compound & space group & system & functional & result & measured \\
\hline
Pd$_2$Ba$_2$LiNaH$_6$ & P$\bar{3}$m1, No. 164 & - & PBE & unit-cell parameter a 5.970 Å; c-axis lattice parameter 6.024 Å; ρ 4.676 g/cm3; nearest-neighbor distance averaged over all atoms 2.044 Å & - \\
SnTiS$_4$ & P$\bar{3}$m1, No. 164 & pressure: 1 GPa & PBE+D3(BJ) & unit-cell parameter a 3.516 Å; c-axis lattice parameter 11.12 Å; ρ 4.110 g/cm3; nearest-neighbor distance averaged over all atoms 2.491 Å; smallest first-neighbour distance of tin 2.538 Å; largest Sn–ligand distance in the first coordination shell 2.538 Å & - \\
MoP & P-6m2 & +1.2% biaxial strain in the (0001) plane & PBEsol & unit-cell parameter a 3.248 Å; c-axis lattice parameter 3.149 Å; ρ 7.328 g/cm3; nearest-neighbor distance averaged over all atoms 2.448 Å; smallest first-neighbour distance of phosphorus 2.448 Å; largest P–ligand distance in the first coordination shell 2.448 Å & unstrained MoP (hP2, P-6m2): a = 3.23 Å; unstrained MoP (hexagonal, P-6m2): density = 7.34 g/cm³ (298 K) \\
Al$_2$InN$_3$ & Cm, No. 8 & - & PBEsol & unit-cell parameter a 16.93 Å; cell length b 3.233 Å; c-axis lattice parameter 5.278 Å; ρ 4.847 g/cm3; nearest-neighbor distance averaged over all atoms 1.927 Å; cell angle beta (conventional cell) 90.26 degrees & - \\
ScVSi2 & Pmc21 & +4.5% uniaxial strain along [001] & PBEsol & unit-cell parameter a 3.589 Å; cell length b 4.984 Å; c-axis lattice parameter 6.846 Å; ρ 4.125 g/cm3; nearest-neighbor distance averaged over all atoms 2.480 Å; smallest first-neighbour distance of vanadium 2.601 Å & - \\
NbTa3P4 & Pm & -2.4% uniaxial strain along [100] & PBE & unit-cell parameter a 5.900 Å; cell length b 3.360 Å; c-axis lattice parameter 6.506 Å; ρ 9.780 g/cm3; nearest-neighbor distance averaged over all atoms 2.492 Å; smallest first-neighbour distance of niobium 2.493 Å & - \\
Bi$_3$Sn$_2$In$_3$Au$_7$ & P3m1, No. 156 & - & PBE & unit-cell parameter a 4.625 Å; c-axis lattice parameter 20.46 Å; ρ 11.33 g/cm3; nearest-neighbor distance averaged over all atoms 2.898 Å & - \\
Zr3Ga2 & P4/mbm & - & PBEsol & unit-cell parameter a 7.288 Å; c-axis lattice parameter 3.648 Å; ρ 7.081 g/cm3; nearest-neighbor distance averaged over all atoms 2.697 Å & a = 7.349, c = 3.692 Å (U3Si2 type) \\
FeCoPdNi & Pmmm & -2% uniaxial strain along [100] & PBEsol & unit-cell parameter a 3.488 Å; cell length b 3.623 Å; c-axis lattice parameter 3.711 Å; ρ 9.913 g/cm3; nearest-neighbor distance averaged over all atoms 2.514 Å; smallest first-neighbour distance of iron 2.514 Å & - \\
W$_2$Nb$_2$SSe$_7$ & Pm, No. 6 & (001)-plane biaxial strain: -2% & PBE+D3(BJ) & unit-cell parameter a 5.662 Å; cell length b 3.272 Å; c-axis lattice parameter 12.62 Å; ρ 8.083 g/cm3; nearest-neighbor distance averaged over all atoms 2.504 Å; smallest first-neighbour distance of selenium 2.525 Å & - \\
InGaO$_3$ & R32, No. 155 & -0.75% uniaxial strain parallel to [0001] & r²SCAN & unit-cell parameter a 5.290 Å; c-axis lattice parameter 13.83 Å; ρ 6.912 g/cm3; nearest-neighbor distance averaged over all atoms 2.028 Å; smallest first-neighbour distance of indium 2.089 Å; largest In–ligand distance in the first coordination shell 2.276 Å & - \\
Zr$_2$NS & P4/mmm, No. 123 & - & PBE & unit-cell parameter a 3.489 Å; c-axis lattice parameter 4.941 Å; ρ 6.309 g/cm3; nearest-neighbor distance averaged over all atoms 2.467 Å & - \\